Q: What does r2SCAN give for YScTiO5 [Pbam]?
A: The volume is 11.9 Å^3/atom.

Task: estimate the r2SCAN+rVV10 result for InS [I4/mmm].
Answer: enthalpy of formation -0.68 eV/atom
In experiments on InS (Pnnm), the formation enthalpy is -138.1 kJ/mol (298.15 K).

Task: estimate the r2SCAN+rVV10 result for FeCrTe5 [Pnnm].
Answer: largest atomic magnetic moment 3.25 μB, μ0M 0.39 T, unsigned degree of spin polarisation at EF 8 % and energetic preference for ferromagnetism over the lowest-lying alternative ordering 7 meV per magnetic atom

Task: estimate the r2SCAN+U result for polar corundum FeGaO3.
Answer: enthalpy of formation -1.91 eV/atom

Q: What does r2SCAN give for the (201) face of Na2RuTaO6 [P2_1/c]?
A: The surface energy is 1.08 J m⁻².

Q: What does r2SCAN+rVV10 give for Li2HgSiTe4 [I-4]?
A: The volume is 30.5 Å^3/atom.

Q: What does r2SCAN give for Mn3Co2Ga [Cmmm]?
A: The theoretical density is 7.79 g/cc, the formation energy with respect to competing phases is 15 meV/atom, the cohesive energy of the solid is 3.90 eV/atom and the DOS at EF is 0.48 per eV per atom.

Q: What does r2SCAN give for Sc2TiMnRh2 [P-3m1]?
A: The volume is 16.4 Å^3/atom.

Task: estimate the r2SCAN result for MgMo2O7 [Pa-3].
Answer: net magnetization 0.00 Bohr magnetons per atom

Q: What does r2SCAN+rVV10 give for MgV2O6 [C2/m]?
A: The shear modulus is 54 GPa and the E is 136 GPa.

Task: estimate the r2SCAN result for SrAu4S3 [P2/m].
Answer: enthalpy of formation -0.67 eV/atom

Task: estimate the r2SCAN result for Fe14CoGaGe4 [I-4].
Answer: volume 12.1 Å^3/atom

Q: What does r2SCAN+rVV10 give for ZnGa2As2 [Pm]?
A: The theoretical density is 5.63 g/cc, the formation energy with respect to competing phases is 28 meV/atom, the cohesive energy of the solid is 3.10 eV/atom and the DOS at EF is 0.06 per eV per atom.

Q: What does r2SCAN give for HfIn [Cmcm] (no spin)?
A: The theoretical density is 11.11 g/cc, the cohesive energy of the solid is 4.58 eV/atom and the DOS at EF is 0.593 per eV per atom.

Q: What does r2SCAN give for FeNi3 [I4/mmm]?
A: The enthalpy of formation is -0.10 eV/atom.

Q: What does r2SCAN+U give for MgFeSiO4 [Pnma]?
A: The net magnetization is 0.00 Bohr magnetons per atom.

Q: What does G0W0 with the Bethe-Salpeter equation (from r2SCAN) give for ThNI [P4/nmm] (remark: estimated for the indirect exciton, with the direct one at 4.14 eV)?
A: The theoretical optical band gap (G0W0-BSE) is 3.99 eV.

Q: What does r2SCAN+U give for Cu5FeSc6O13 [P-6m2]?
A: The theoretical density is 4.52 g/cc and the formation energy with respect to competing phases is 13 meV/atom.

Q: What does r2SCAN give for the (40-1) face of Zn4CoMnGe3Te9 [Cm] (remark: may be polar)?
A: The surface energy is 0.39 J m⁻².

Task: estimate the r2SCAN+rVV10 result for CoRhZrTe6 [P3m1].
Answer: volume 25.6 Å^3/atom

Q: What does r2SCAN give for CaLa2IrO6 [P2/c]?
A: The enthalpy of formation is -2.76 eV/atom.

Q: What does r2SCAN give for YFeInGaN4 [Pca2_1]?
A: The volume is 13.8 Å^3/atom.

Task: estimate the HSE06 result for MgB2O4 [Cmce].
Answer: theoretical minimum vertical gap between the valence and conduction bands 7.50 eV

Q: What does r2SCAN give for Pb3Ti2O7 [I4/mmm]?
A: The volume is 13.3 Å^3/atom.